compound; space group; case; theory; remark; result; expt.
BaAl2SnO6; R32; -; DFT (PBEsol); doubtful: the gap is so narrow that the bands may be inverted; directionally averaged hole effective mass (harmonic mean) 1.112 mₑ; -
orthorhombic zirconium titanium silicide (ZrTiSi2); Pmn21; biaxially strained by -2.4% in the (001) plane; DFT (PBE); -; volume per atom 15.8 Å^3/atom; -
rhombohedral lead titanium nitride (PbTiN2); R-3m; -; MACE-MPA-0 (machine-learned potential); -; bulk modulus 133 GPa; -
tetragonal hafnium zirconium niobium oxide (HfZrNb2O8); P-4m2; biaxially strained by -2% in the (001) plane; DFT (PBE); -; volume per atom 10.7 Å^3/atom; -
Ga4Al3N4P3; Cm; -; MACE-MPA-0 (machine-learned potential); -; volume per atom 14.7 Å^3/atom; -
orthorhombic ruthenium titanium sulfide (RuTiS4); Cmmm; -; PET-OMat-S (machine-learned potential); -; E_form -0.66 eV atom⁻¹; -
monoclinic Cr7Cd2Sn6 intermetallic; P2/m; -; DFT (PBE); -; volume per atom 20.1 Å^3/atom; -
monoclinic WMoSSe3; Cm; +3.6% shear, axes [010] and [100]; GFN1-xTB (tight binding); -; "strain energy 1.380 meV/atom; tangential stress 0.666 GPa"; -
monoclinic Pd4GeSi3; P21; -; SCAN; -; density of electronic states g(E) within roughly 0.4 eV on either side of the Fermi level 0.299 states/eV per atom; -
trigonal YVZr2 intermetallic; P3m1; lattice fixed to that of YHfZr2; DFT (r2SCAN); -; magnetic moment 0.57 μ_B/atom; -
monoclinic HfSe2O6; P21/c; -; DFT (PBE); -; bulk modulus 28 GPa; -
CdZn2O3; Cmc21; -; DFT (PBE); -; computed band gap 0.22 eV; -
tetragonal strontium cobalt phosphide (SrCo2P2); I4/mmm; uniaxial [001] strain of -0.8%; DFT (PBEsol); -; magnetic moment 0.14 μ_B/atom; -
Pb2TiMoO6; I4/m; -; DFT (PBEsol); -; density of electronic states g(E) within roughly 0.2 eV on either side of the Fermi level 0.389 states/eV per atom; -
hexagonal tantalum niobium carbide (TaNbC2); P-6m2; biaxially strained by -0.8% in the (0001) plane; PET-OMat-S (machine-learned potential); -; volume per atom 11.5 Å^3/atom; -
trigonal Cd2AsBr; P3m1; -; DFT-LDA; -; E_form -0.36 eV atom⁻¹; -
WMoTe4; -; sheet; DFT (r2SCAN); doubtful: it includes the strain energy of another functional's geometry; E_form -0.20 eV atom⁻¹; -
hexagonal rubidium silver selenide (Rb5AgSe3); P-62m; -; DFT (PBE); doubtful; directionally averaged hole effective mass (harmonic mean) 2.500 mₑ; -
tetragonal manganese fluoride (MnF2); P42/mnm; lattice fixed to that of NiF2; DFT (PBE); doubtful: it relaxed to a cell whose proportions differ from the given one's by over 8%; magnetic moment 0.00 μ_B/atom; -
hexagonal yttrium lanthanum chloride (YLaCl6); P-6; biaxially strained by +2% in the (0001) plane; PET-OMat-S+D3(BJ) (machine-learned potential); -; volume per atom 25.1 Å^3/atom; -
orthorhombic Fe2CoNi intermetallic; Pmmm; (100) in-plane biaxial strain of +3%, no out-of-plane cell relaxation; EAM (force field); -; "strain energy 19.76 meV/atom; average in-plane stress (tensile positive) 8.654 GPa"; -
cubic SrCoO3; -; AFM, alternating (001) planes; DFT (PBE); -; "density of electronic states g(E) within roughly 0.4 eV on either side of the Fermi level 0.749 states/eV per atom; highest spin moment of any atom 1.837 μB; total energy with respect to the ferromagnetically initialised solution 90.14 meV per Co atom"; SrCoO3 (cubic perovskite, Pm-3m): ordered moment 2.5 μB (single crystal, for Co, high-pressure synthesis)
tungsten telluride (WTe2); -; 2D slab; DFT (PBE); -; frequency of the lowest Γ-point optical mode (negative values denote imaginary frequencies) 118.8 1/cm; -
corundum-type In2O3; R-3c; -; DFT-LDA; -; computed band gap 1.04 eV; band gap 3.0 eV (corundum type, approximate)